Calculated properties

| Formula | Symmetry | Functional | Formation enthalpy [eV atom⁻¹] |
|---|---|---|---|
| LiLaCdSb$_{2}$ | Pmmm | AM05 | -0.6 |